* Ge in Ti: r2SCAN meta-GGA dγ_SF/dc -28.852 mJ/m² per at.%, stacking fault energy (SFE) of the pure host 349.498 mJ/m², volume increase per atom of solute in solid solution -4.934 Å3
* Hf in Ag: r2SCAN meta-GGA dγ_SF/dc 1.167 mJ/m² per at.%, stacking fault energy (SFE) of the pure host 18.212 mJ/m², volume increase per atom of solute in solid solution 3.389 Å3
* Mo in the Au matrix: r2SCAN meta-GGA dγ_SF/dc 3.223 mJ/m² per at.%, stacking fault energy (SFE) of the pure host 32.428 mJ/m², volume increase per atom of solute in solid solution 0.105 Å3
* Mn in the Cu matrix: r2SCAN meta-GGA dγ_SF/dc -0.413 mJ/m² per at.%, stacking fault energy (SFE) of the pure host 51.074 mJ/m², volume increase per atom of solute in solid solution 3.477 Å3
* Cd in the Cu matrix: r2SCAN meta-GGA dγ_SF/dc -2.861 mJ/m² per at.%, stacking fault energy (SFE) of the pure host 51.074 mJ/m², volume increase per atom of solute in solid solution 8.484 Å3
* Sb in the Ti matrix: r2SCAN meta-GGA dγ_SF/dc -34.888 mJ/m² per at.%, stacking fault energy (SFE) of the pure host 349.498 mJ/m², volume increase per atom of solute in solid solution 2.663 Å3
* Ca in Au: r2SCAN meta-GGA dγ_SF/dc -2.310 mJ/m² per at.%, stacking fault energy (SFE) of the pure host 32.428 mJ/m², volume increase per atom of solute in solid solution 7.262 Å3
* As in the Ti matrix: r2SCAN meta-GGA dγ_SF/dc -34.323 mJ/m² per at.%, stacking fault energy (SFE) of the pure host 349.498 mJ/m², volume increase per atom of solute in solid solution -5.699 Å3
* Br in Au: r2SCAN meta-GGA dγ_SF/dc -4.973 mJ/m² per at.%, stacking fault energy (SFE) of the pure host 32.428 mJ/m², volume increase per atom of solute in solid solution 8.765 Å3
* In in Au: r2SCAN meta-GGA dγ_SF/dc -3.580 mJ/m² per at.%, stacking fault energy (SFE) of the pure host 32.428 mJ/m², volume increase per atom of solute in solid solution 3.155 Å3
* Tc in the Cu matrix: r2SCAN meta-GGA dγ_SF/dc 0.608 mJ/m² per at.%, stacking fault energy (SFE) of the pure host 51.074 mJ/m², volume increase per atom of solute in solid solution 4.334 Å3
* Li in the Cu matrix: r2SCAN meta-GGA dγ_SF/dc -1.198 mJ/m² per at.%, stacking fault energy (SFE) of the pure host 51.074 mJ/m², volume increase per atom of solute in solid solution 0.374 Å3
* Be in Ru: r2SCAN meta-GGA dγ_SF/dc -30.327 mJ/m² per at.%, stacking fault energy (SFE) of the pure host 702.062 mJ/m², volume increase per atom of solute in solid solution -2.924 Å3
* In in the Ti matrix: r2SCAN meta-GGA dγ_SF/dc -22.683 mJ/m² per at.%, stacking fault energy (SFE) of the pure host 349.498 mJ/m², volume increase per atom of solute in solid solution 3.718 Å3
* Tc in the Au matrix: r2SCAN meta-GGA dγ_SF/dc 3.009 mJ/m² per at.%, stacking fault energy (SFE) of the pure host 32.428 mJ/m², volume increase per atom of solute in solid solution -0.630 Å3
* Be in the Ag matrix: r2SCAN meta-GGA dγ_SF/dc -0.036 mJ/m² per at.%, stacking fault energy (SFE) of the pure host 18.212 mJ/m², volume increase per atom of solute in solid solution -7.069 Å3